DFT results

Mo (110)/SrTiO3 (110)
functional: r2SCAN+rVV10
shortest interfacial contact distance: 2.03 Å
interfacial dipole: 0.664 eV

Ge0.875Si0.125/Ge0.1875Si0.8125 heterojunction, pseudomorphic on Si0.375Ge0.625(001)
functional: HSE06+SOC
conduction band offset (Ge0.1875Si0.8125 relative to Ge0.875Si0.125): -0.572 eV
valence band offset (Ge0.875Si0.125 relative to Ge0.1875Si0.8125): 0.504 eV
computed band gap of Ge0.875Si0.125: 0.834 eV
computed band gap of Ge0.1875Si0.8125: 0.766 eV

NbP in P-6m2, No. 187
functional: r2SCAN
shear modulus G: 119 GPa
modulus of elasticity in tension: 296 GPa

I4/mmm In(101) on F-43m ZnSe(110)
functional: r2SCAN+rVV10
remark: this method failed a lab check: work of separation
work of separation: 0.444 J/m^2

Au (110)/B (11-20), lattice match 3
functional: r2SCAN+rVV10
shortest interfacial contact distance: 2.13 Å
interfacial dipole: 0.904 eV

LaCrO3 (100)/NdGaO3 (001)
functional: r2SCAN+rVV10
work of separation: 3.47 J/m^2
shortest interfacial contact distance: 1.97 Å
interfacial dipole: -0.390 eV

Pnma GeS(100) on Fm-3m MgS(100)
functional: r2SCAN+rVV10 with HSE06 band edges
valence band offset (GeS relative to MgS): 1.08 eV
conduction band offset (GeS relative to MgS): -1.07 eV

Fm-3m Al(100) on Pm-3m BaSnO3(100)
functional: r2SCAN+rVV10 with HSE06 band edges
remark: this method failed a lab check: a barrier's change between two metals on one substrate
electron injection barrier: -1.46 eV
hole injection barrier: 4.04 eV